crystal & space group & case & theory & result & measured \\
\hline
IO3Rb & R3m & - & r²SCAN & largest squared coupling factor of the longitudinal thickness mode 29.1 %; largest d_33 over all crystal orientations 24.6 pC/N; e_33,max 1.07 C/m²; maximum longitudinal piezoelectric voltage coefficient 295.4 mV m/N; hydrostatic piezoelectric coefficient d_h 26.3 pC/N; maximum shear piezoelectric coefficient 38.8 pC/N & - \\
tetragonal AsFeMn & - & - & r²SCAN & crystallographic density D_x 7.02 g/cm3; energy relative to competing phases 7 meV atom⁻¹; energy of cohesion 3.88 eV/atom; density of states at the Fermi level 0.04 per eV per atom & - \\
HfRaS3 & P63/mmc & - & r²SCAN+rVV10 & static dielectric constant 42 & - \\
CeSi5 & Immm & - & r²SCAN & net magnetization 0.0 Bohr magnetons per atom & - \\
IrPS & Pmn21 & - & r²SCAN & formation energy from the elements -0.8 eV/atom & - \\
C2Mo2ScZn5 & R-3m & - & r²SCAN+rVV10 & crystallographic density D_x 7.10 g/cm3; energy relative to competing phases 127 meV atom⁻¹; energy of cohesion 4.13 eV/atom; density of states at the Fermi level 0.42 per eV per atom & - \\
ILa2Ni2 & P-1 & - & r²SCAN & net magnetization 0.0 Bohr magnetons per atom & - \\
Mg2Pt3Sn3Zn & I-4m2 & - & r²SCAN+rVV10 & atomic volume 20 Å³ per atom & - \\
ZnZr3 & I4/mmm & - & linear response in r²SCAN & electron-phonon coupling parameter λ_el-ph 0.40 & - \\
CsPSn & P3m1 & gap: HSE06, wavelength: 589, thickness: 500 & r²SCAN & computed Kane energy at the minimum direct band gap 1.10 eV & - \\
LiO3V & R3c & - & r²SCAN & crystallographic density D_x 3.73 g/cm3; energy of cohesion 5.46 eV/atom & LiO3V (monoclinic, C2/c): density = 3.0005 g/cm³ \\
Cs4KLiGa2F12 & R-3m & - & HSE & computed E_g 8.7 eV & - \\
Cl2FSb & P-1 & - & DD-r²SCANH with spin-orbit coupling & computed E_g 5.8 eV & - \\
CaIrSi3 & I4mm & - & r²SCAN & phonon-limited resistivity at room temperature along the most conductive direction (r2SCAN) 28.07 μΩ cm & - \\
Al3CaMgNi & Cmcm & - & r²SCAN & electron-phonon resistivity at 300 K 14 μΩ cm & - \\
Br2Cs2GeI2 & Fmm2 & - & r²SCAN+rVV10 & net magnetization 0.0 Bohr magnetons per atom & - \\